Simulation summary

Compound; Space group; Case; Functional; Result
Al1 Cu1 K1 O3; Pmma, orthorhombic; -; r2SCAN+U; calculated Eg 2.2 eV
As2 Ca1 O6; P63/mcm, hexagonal; temperature: 300; r²SCAN; "LTC in the direction of easiest heat flow at 300 K from the phonon Boltzmann equation at the r2SCAN level 24.03 W/m·K; directionally averaged lattice thermal conductivity κl at 300 K for a monoisotopic composition (Peierls–Boltzmann equation, r2SCAN) 18.93 W/m·K; 4-phonon to total scattering rate ratio for heat-carrying modes (phonon BTE, r2SCAN, 300 K) 3.0 %; phonon MFP at 50% of cumulative κL at 300 K from the Boltzmann transport equation with r2SCAN 53.4 nm; a-axis lattice thermal conductivity at 300 K (r2SCAN, phonon BTE) 24.03 W/m·K; lattice thermal conductivity along the b axis at 300 K (BTE, r2SCAN) 24.03 W/m·K"
chromium(III) tantalate (CrTaO4); P2/c, monoclinic; -; r2SCAN+U; V/N 11 Å3/atom
hexagonal Pd2Ge; P-62m; -; r²SCAN; "hyperbolic bandwidth 0.00 eV; chroma C* 5; perceptual lightness L* 81; a* -5; b* value 3; lowest of the three principal plasma energies 4.56 eV"
O4 Sn1 Zr1; Cmmm, orthorhombic; temperature: 300; Boltzmann equation in r2SCAN; "directionally averaged lattice thermal conductivity κL at 300 K from the r2SCAN phonon BTE 29.45 W/m·K; smallest principal value of the lattice thermal conductivity tensor at 300 K from the Boltzmann transport equation with r²SCAN 23.70 W/m·K; anisotropy factor κ_lat(max)/κ_lat(min) at T = 300 K from the BTE with the r2SCAN meta-GGA 1.66; average phonon broadening relative to mode frequency at 300 K from the BTE with the r2SCAN functional 1.30 %; relative coherence contribution to the lattice thermal conductivity at 300 K (BTE, r2SCAN) 1.00 %"
Cs2 O6 Sb1 V1; Pnma, orthorhombic; -; r²SCAN; ΔHf -2.2 eV/atom
Cu3 K2 Se3; Cmcm, orthorhombic; -; r2SCAN+rVV10, from the optical spectrum; plasma frequency ωp of the free electrons 2.69 eV
B1 O4 Pa1; I41/amd, tetragonal; temperature: 300; r²SCAN; lattice thermal conductivity along [001] at 300 K obtained by solving the BTE with r2SCAN force constants 15.03 W/m·K